Within GGA-PBEsol, NbPd2 (Immm) is found to have a lattice constant a of 2.803 Å, a b lattice parameter of 3.910 Å and a cell length c of 8.351 Å.

Within LDA, Nb3Si2 (P4/mbm) is found to have a density of states within about 0.4 eV of the Fermi energy of 0.593 states/eV per atom.

Neutral Hf on the Zr site in ZrHf4C4N (R3m) (40-atom supercell) was studied in SOGGA, where its density of states within about 0.4 eV of the Fermi energy equals 0.156 states/eV per atom.

Within r²SCAN, TcCs2Br6(110) (Fm-3m) (11.1 Å thin film) is found to have a mean NN distance of 2.781 Å, a slab thickness between the outermost nuclei of 11.04 Å and a minimum atomic pair distance r_min of 2.490 Å.

Within HSEsol, PtGe2(110) (Pnnm) (8.5 Å thin film) is found to have a computed bandgap energy of 0.00 eV. When bulk PtGe2 (Pnnm) is measured, the band gap is 0 eV (metallic, no gap).

Within r²SCAN+D3(BJ), substitutional Ge on the As site in As2O3 (C2) (1-in-12 replacement) is found to have a cell spin magnetic moment of 1 μB and a largest atomic spin magnetic moment of 0.141 μB.

Within r²SCAN, Rh5CrV2 (Amm2) (remark: not the ground state) is found to have an atomic volume of 13.4 Å³ per atom.

A neutral Co vacancy (next to 8 Co and 4 Pd) in Co3Pd (P4/mmm) (32-atom cell) was studied in r²SCAN, where its density of states within about 0.4 eV of the Fermi energy equals 0.814 states/eV per atom, its spin polarization ratio near the Fermi energy equals -64.32 %, its cell spin magnetic moment equals 46.55 μB and its largest atomic spin magnetic moment equals 2.101 μB.

In3Au(100) (Pmmn) (10.4 Å thin film) was studied in HSE (remark: doubtful: it includes the strain energy of another functional's geometry), where its γ_surf equals 0.56 J m-2.

I substituting for Se (next to 6 Pb) in MgPb2Se3 (P-3m1) (1 in 12) was studied in PET-OMAD-S (machine-learned potential), where its ΔE_sub equals 0.46 eV.

GaNaO2(110) (I-42d) (7.3 Å thin film) was studied in HSE, where its γ_surf equals 1.15 J m-2.

Within GGA-PBEsol, a (111) film of EuPd3 (about 7 Å thick, with La for the outermost Eu) is found to have a magnetic moment of 0.55 μB/atom.

Within HSE, the (111) surface of L12 YPd3 (Pm-3m) (4.7 Å film) (remark: doubtful) is found to have a work function Φ of 3.88 eV.

Within GGA-PBEsol, a neutral missing O atom (next to 2 Al and 1 Sn) in SnAl2O5 (Cmcm) (48-atom supercell, referenced to the pure elements) is found to have an energy of formation of 3.77 eV.

Within HSE, Co3Mg2O8 (C2/m) is found to have a largest atomic spin magnetic moment of 0.967 μB.

A neutral Ge-on-Ga antisite in LaZn2GaGe (P4/nmm) (40-atom cell) was studied in HSE, where its density of states within about 0.4 eV of the Fermi energy equals 0.196 states/eV per atom.

CrAs2(100) (C2/m) (3.8 Å thin film) was studied in GGA-PBEsol, where its work function Φ equals 4.56 eV.

Cd substituting for Ga (site 4 of 4) in Ga8P7As (Fmm2) (1 in 24) was studied in PET-MAD-S 1.6 (machine-learned potential), where its ΔE_sub equals 1.06 eV.

FeTaZr2(110) (P4mm) (10.9 Å thin film) was studied in GGA-PBEsol, where its work function Φ equals 4.01 eV.

Within r²SCAN, GdFeSi (P4/nmm) is found to have a density of states within about 0.4 eV of the Fermi energy of 0.734 states/eV per atom, a spin polarization ratio near the Fermi energy of 0.63 % and a largest atomic spin magnetic moment of 7.277 μB.

A neutral missing Cu atom in HfCu2Ba2S5 (C2/m) (30-atom supercell) was studied in r²SCAN, where its average outward relaxation of the first-neighbor shell around the defect equals 0.013 Å and its maximum host-atom displacement equals 0.115 Å.

Within SG4, PtRu3GeSi3(110) (P4mm) (10.6 Å thin film) is found to have a work function Φ of 4.77 eV.

Within HSE, a neutral missing O atom (site 2 of 2) in ScSi2TaO8 (I-4) (24-atom supercell) is found to have a computed maximum gap around the Fermi energy of 2.836 eV and a computed E_LUMO − E_HOMO of 2.836 eV.

ZnMg2Si (Amm2) was studied in GGA-PBEsol, where its wavenumber of the lowest-lying optical phonon at the Brillouin zone centre (negative if imaginary) equals 143.3 cm^-1.

Within HSE, ordered AgTe0.5SSe0.5 (Cmc2_1) is found to have an atomic volume of 27.5 Å³ per atom.

ordered AgAl0.25Ga0.75Se2 (P1) was studied in GGA-PBEsol, where its electron effective mass m* equals 0.07 m_e.

Ni2PdCo (P4/mmm) was studied in vdW-DF2, where its density of states within about 0.2 eV of the Fermi energy equals 1.124 states/eV per atom, its mean magnitude of the group velocity on the Fermi surface equals 3.024 10⁵ m/s, its spin polarization ratio near the Fermi energy equals -66.19 % and its largest atomic spin magnetic moment equals 1.707 μB.

Within r²SCAN, MoTa4 (I4/mmm) is found to have a density of states within about 0.2 eV of the Fermi energy of 1.105 states/eV per atom.

Al10CuPtW4 (Fmmm) was studied in BEEF-vdW, where its density of states within about 0.4 eV of the Fermi energy equals 0.358 states/eV per atom.

Substitutional Br on the O site (site 4 of 4) in VTiO4 (P2_1/m) (1-in-16 replacement) was studied in MS1, where its cell spin magnetic moment equals 5 μB and its largest atomic spin magnetic moment equals 1.603 μB.

Substitutional Cu on the Ag site in InAgMg2Se4 (Cm) (1-in-4 replacement) was studied in optPBE-vdW (remark: doubtful: it includes the strain energy of another functional's geometry), where its ΔE_sub equals -0.10 eV.

chalcopyrite CdSiAs2 (I-42d) was studied in HSE, where its computed bandgap energy equals 1.47 eV. As measured, it has a band gap of 1.6 eV (chalcopyrite, 298 K).